DLPNO-CCSD(T)/CBS//B3LYP-D4 plus ωB97M-V/SMD solvation run on the aqueous cleavage of the Si-N bond of Si(OH)3-NHCH3 (a cluster model of SiCN) by HF2⁻, 3 further explicit waters, etchant at 1 mol/L, associative path (remark: this method missed its lab check; ωB97M-V's Si-N barriers are far below those from measured etch rates) finished: Gibbs free energy of activation ΔG‡ at 25 °C for the greatest climb from the reactants or any previously reached minimum = 29.6 kJ/mol, log10 of the pseudo-first-order Eyring rate constant per bond in s⁻¹ at 25 °C and 1 mol/L etchant = 7.6
ωB97M-V/SMD//B3LYP-D4 run on Si–O bond cleavage in Si(OSiH3)(OH)2-OSiH3 (SiO2 cluster model) by two HF molecules in aqueous solution, 1 M pre-complexed etchant, +3 explicit H2O, associative route, alternative to the lowest route found (remark: this method missed its lab check) finished: Gibbs free energy of activation ΔG‡ at 25 °C for the greatest climb from the reactants or any previously reached minimum = 63.9 kJ/mol
LC-ωPBE-D3(BJ)/SMD//B3LYP-D4 run on water-induced Ge–Ge bond scission in the Ge(GeH3)(OH)2-GeH3 cluster model of germanium in aqueous solution, direct reaction in pure water with no adduct, 3 more waters included explicitly, alternative to the lowest route found (remark: this method missed its lab check; ωB97M-V's barriers for Ge and SiGe are far above those from measured etch rates) finished: Gibbs free energy of activation ΔG‡ at 25 °C for the greatest climb from the reactants or any previously reached minimum = 152.4 kJ/mol
DLPNO-CCSD(T)/CBS//B3LYP-D4 plus ωB97M-V/SMD solvation run on the aqueous oxidation of the Ge-Si bond of Ge(SiH3)(OH)2-SiH3 (a cluster model of SiGe) by H2O2, 3 further explicit waters, etchant at 1 mol/L, multistep oxidation (remark: this method missed its lab check; ωB97M-V's barriers for Ge and SiGe are far above those from measured etch rates) finished: Gibbs free energy of activation ΔG‡ at 25 °C for the greatest climb from the reactants or any previously reached minimum = 98.0 kJ/mol, log10 of the pseudo-first-order Eyring rate constant per bond in s⁻¹ at 25 °C and 1 mol/L etchant = -4.4
PBE0-D3(BJ)/SMD//B3LYP-D4 run on Nb–O bond cleavage in NbO(OH)2-ONbO(OH)2 (a cluster model of Nb2O5) by H2O2 in aqueous solution with the reagent's O–O bond left intact, 3 additional explicit water molecules, 1 M etchant, pathway in which the metal first binds the incoming group (remark: this method missed its lab check; the metal has fewer neighbors than in many solids, so may react far more easily than its film; the metal may hold too few waters; ωB97M-V's barriers on metals are below measured ones; forms with a further bridge, which can be much lower, were left out) finished: Gibbs free energy of activation ΔG‡ at 25 °C for the greatest climb from the reactants or any previously reached minimum = 21.9 kJ/mol, log10 of the pseudo-first-order Eyring rate constant per bond in s⁻¹ at 25 °C and 1 mol/L etchant = 8.9
PBE0-D3(BJ)/SMD//B3LYP-D4 run on the aqueous cleavage of the Si-O bond of Si(OSiH3)F2-OSiH3 (a cluster model of SiO2) by water (helped by HF), 3 further explicit waters, etchant at 1 mol/L, a second alternative to the lowest path found, associative path (remark: this method missed its lab check) finished: Gibbs free energy of activation ΔG‡ at 25 °C for the greatest climb from the reactants or any previously reached minimum = 63.3 kJ/mol
PBE0-D3(BJ)/SMD//B3LYP-D4 run on Si-O scission by HF with HOAc (aqueous, SiO2 modeled as the cluster SiF3-OSiH3), 1 M pre-complexed etchant, +3 explicit H2O, associative route, alternative to the lowest route found (remark: this method missed its lab check) finished: Gibbs free energy of activation ΔG‡ at 25 °C for the greatest climb from the reactants or any previously reached minimum = 30.9 kJ/mol
ωB97M-V/SMD//B3LYP-D4 run on Ga-O bond cleavage by HF in aqueous solution in Ga(OH)2(H2O)-OIn(OH)2(H2O) (a cluster model for In, Ga, Zn or Sn oxides such as IGZO or ITO), 3 additional explicit water molecules, 1 M etchant, pathway in which the metal first binds the incoming group (remark: this method missed its lab check; the metal has fewer neighbors than in many solids, so may react far more easily than its film; the metal may hold too few waters; ωB97M-V's barriers on metals are below measured ones; forms with a further bridge, which can be much lower, were left out) finished: Gibbs free energy of activation ΔG‡ at 25 °C for the greatest climb from the reactants or any previously reached minimum = 27.1 kJ/mol, log10 of the pseudo-first-order Eyring rate constant per bond in s⁻¹ at 25 °C and 1 mol/L etchant = 8.0